Calculated properties

crystal; space group; method; result; experiment
LiLaTe2; P3m1; PBE; net magnetic moment μ 0.00 μB per atom; -
orthorhombic BaRu₂Sn₂; Fddd, #70; r2SCAN; "modulus of elasticity in shear 27 GPa; E-modulus 72 GPa"; -
spinel CuCr₂S₄; -; PBE; "maximum local moment m_max 2.51 Bohr magnetons; volume magnetization μ0M 0.49 T; Fermi-level spin polarization magnitude 79 %; energy change from FM to the most stable non-FM ordering 52 meV per magnetic atom"; saturation moment per atom = 0.654 μB (spinel, 4 K)
tetragonal BaBiCuS₃; P4/nmm, #129; r2SCAN; "crystallographic density Dx 5.81 g cm⁻³; ΔE vs. competing phases 59 meV per atom; cohesive energy (E_coh) 3.88 eV atom⁻¹"; -
tetragonal SrRh₄As₃; P4/mmm, #123; r2SCAN; bulk modulus B0 108 GPa; -
cubic SiO₂; F4̄3m, #216; PBE; computed Eg 5.92 eV; SiO2 (phase not stated): band gap = 9.0 eV (indirect)
monoclinic LiOH·H₂O; Pm, #6; r2SCAN; enthalpy of formation -1.34 eV atom⁻¹; LiOH(H2O) (C2/m): formation enthalpy = -188.77 kcal/mol, or -1.3643 eV/atom (single crystal, 298 K)
monoclinic Ga₂CrS₄; C2/m, #12; r²SCAN+rVV10; computed Eg 0.15 eV; -
cubic Tl₃TaS₄; I4̄3m, #217; r²SCAN+rVV10; "crystallographic density Dx 6.84 g cm⁻³; cohesive energy (E_coh) 4.25 eV atom⁻¹"; -
EuZrF6; Fm-3m; PBE; computed Eg 0.52 eV; -
orthorhombic Sr₂Co₂O₅; Pmmm, #47; r²SCAN+U; net magnetic moment μ 0.00 μB per atom; -
trigonal Ba₂Fe₅BO₁₁; P3, #143; a learned potential, on a structure that the potential relaxed and DFT didn't; "equilibrium volume V0 from ML force field relaxation only (no DFT relaxation) 12.97 Å3/atom; ΔEf with both energy and relaxation from an ML potential instead of DFT -2.239 eV atom⁻¹; energy relative to competing phases from a machine-learning potential, on a geometry optimized with the potential but not with DFT 10 meV per atom"; -
monoclinic Cs₃PO₄; P2₁/m, #11; r2SCAN; volume per atom 21.9 Å3/atom; -
orthorhombic CrS; Pbcm, #57; PBE; "maximum local moment m_max 2.95 Bohr magnetons; volume magnetization μ0M 0.00 T; Fermi-level spin polarization magnitude 0.0 %; energy change from FM to the most stable non-FM ordering -110 meV per magnetic atom"; CrS (C2/c): ordered moment = 3.4 μB (for Cr, 77 K)
Li15Gd2Cu3; P4/mmm; PBE; enthalpy of formation -0.04 eV atom⁻¹; -
Li2Ni3RuO8; R-3; r²SCAN+U; enthalpy of formation -1.34 eV atom⁻¹; -